Calculated properties

Formula  Symmetry  Case  Functional  Remark  Isotropic hyperfine constant a$_{iso}$ of ¹³⁹La [MHz]  Anisotropic ¹³⁹La hyperfine coupling constant b (A∥ = a + 2b) [MHz]
hexagonal La$_2$O$_3$  P$\bar{3}$m1  complex of a strontium-for-lanthanum substitution and a silicon-for-lanthanum substitution, charge +1, spin 1/2, about C1 symmetry, nucleus: La with 7 O at 2.35 to 2.70 Å, 2.7 Å from the atom with the most spin  DD-PBE0 on HSE06 geometries  a lower, rearranged state exists; the isotropic part lacks core polarization  -13.2  -1.67
O4 Si1 Zr1  I4$_1$/amd  complex of a lanthanum-for-zirconium substitution and a fluorine-for-oxygen substitution, charge -1, spin 1/2, about Cs symmetry, nucleus: La with 7 O at 2.31 to 2.48 Å and 1 F at 2.54 Å, part of the defect, 3.78 Å from the atom with the most spin  DD-PBE0 on HSE06 geometries  hardly checked against measurements for such a metal; this charge is never the stable one; the isotropic part lacks core polarization  -0.32  0.25
monoclinic ZrO$_2$  -  complex of a lanthanum-for-zirconium substitution and a fluorine-for-oxygen substitution, charge +1, spin 1/2, on the O site with 3 Zr at a mean 2.09 Å, about C1 symmetry, nucleus: La with 6 O at 2.29 to 2.44 Å and 1 F at 2.32 Å, part of the defect, 2.36 Å from the atom with the most spin  DD-PBE0 on HSE06 geometries  a lower, rearranged state exists; the isotropic part lacks core polarization  114  39.5
Hf1 O4 Si1  I4$_1$/amd  complex of hydrogen in an interstitial position and a lanthanum-for-hafnium substitution, charge -1, spin 1/2, about C1 symmetry, nucleus: La with 8 O at 2.31 to 2.50 Å and 1 H at 2.62 Å, part of the defect, 2.62 Å from the atom with the most spin  PBEsol on HSE06 geometries  this charge is never the stable one; the isotropic part lacks core polarization  -15.5  -0.46